DFT results

At the r2SCAN level, Cu2TiSe3 in C2/m shows an average distance from the Ti site to its 9 nearest neighbors of 2.697 Å.